Computed values

Q: What does ωB97M(2)//PBE0-D3(BJ) give for the gas-phase reaction CH3CHNH → CH3CN + H2 (remark: not checked against measurements)?
A: The Δ$_r$H(298 K) is 33.7 kJ mol⁻¹.

Q: What does PW6B95-D3(BJ)//ωB97X-D3(BJ) give for the gas-phase protolysis Ru(EtCp)(dmpd) + N2H4 → Ru(NH2NH)(dmpd) + EtCpH (EtCpH: 1-ethylcyclopentadiene, dmpd: 2,4-dimethylpentadienyl) (remark: the same calculation in ωB97M-V missed its lab check on transition metals' reaction enthalpies)?
A: The Δ$_r$H(298 K) is 192.3 kJ mol⁻¹.

Q: What does ωB97M-V//PBE0-D3(BJ) give for the gas-phase reaction Si(vinyl)Cl3 → SiHCl3 + C2H2 (remark: not checked against measurements)?
A: The ΔH$_{rxn}$ at 298 K is 192.1 kJ mol⁻¹, the Gibbs free energy of reaction at 298 K and 1 bar is 151 kJ mol⁻¹, the Gibbs free energy of reaction at 500 K and 1 bar is 121 kJ mol⁻¹ and the Gibbs free energy of reaction at 700 K and 1 bar is 92 kJ mol⁻¹.

Q: What does PBE0-D3(BJ)//ωB97X-D3(BJ) give for the gas-phase reaction Hf(N(CH3)2)3Cp + SiH3OH → Hf(N(CH3)2)2(OSiH3)Cp + HN(CH3)2 (second reactant: a molecular model of a lone silanol, in its smallest model; surface modeled: silica) (remark: not checked against measurements)?
A: The Δ$_r$H(298 K) is -93.1 kJ mol⁻¹.

Q: What does PBE0-D3(BJ)//ωB97X-D3(BJ) give for the gas-phase reaction Al(C$_2$H$_5$)$_3$ + HI → Al(C$_2$H$_5$)$_2$I + C$_2$H$_6$?
A: The Δ$_r$H(298 K) is -176.4 kJ mol⁻¹.

Task: estimate the CCSD(T)//PBE0-D3(BJ) result for the gas-phase reaction SnH3(NEt2) → SnH2 + HNEt2 (remark: not checked against measurements).
Answer: ΔH$_{rxn}$ at 298 K 61.4 kJ mol⁻¹

Task: estimate the CCSD(T)//PBE0-D3(BJ) result for the gas-phase reaction MoO2Cl2 + SiH4 → MoO2HCl + SiH3Cl (remark: not checked against measurements).
Answer: ΔH$_{rxn}$ at 298 K 43.0 kJ mol⁻¹

Q: What does CCSD(T)//PBE0-D3(BJ) give for the gas-phase reaction CH2CHI → CH2CH + I?
A: The Δ$_r$H(298 K) is 267.4 kJ mol⁻¹.

Task: estimate the ωB97M-V//PBE0-D3(BJ) result for the gas-phase reaction Ge(tBu)4 → GeH(tBu)3 + Me2C=CH2 (remark: not checked against measurements).
Answer: ΔH$_{rxn}$ at 298 K 59.2 kJ mol⁻¹, Gibbs free energy of reaction at 298 K and 1 bar -7 kJ mol⁻¹, Gibbs free energy of reaction at 500 K and 1 bar -50 kJ mol⁻¹ and Gibbs free energy of reaction at 700 K and 1 bar -91 kJ mol⁻¹

Task: estimate the optB88-vdW//PBE0-D3(BJ) result for the gas-phase reaction SiBr2(CH3)2 → SiBr2CH3 + CH3 (remark: not checked against measurements).
Answer: Δ$_r$H(298 K) 355.1 kJ mol⁻¹

Task: estimate the r2SCAN-D4//PBE0-D3(BJ) result for the gas-phase reaction SiCl3(NHtBu) → SiCl3(NH2) + Me2C=CH2 (remark: not checked against measurements).
Answer: ΔH$_{rxn}$ at 298 K 64.6 kJ mol⁻¹

Q: What does CCSD(T)//ωB97X-D3(BJ) give for the gas-phase insertion reaction of SiCl$_2$ with GeH$_4$ giving GeH$_3$SiHCl$_2$?
A: The Δ$_r$H(298 K) is -150.7 kJ mol⁻¹.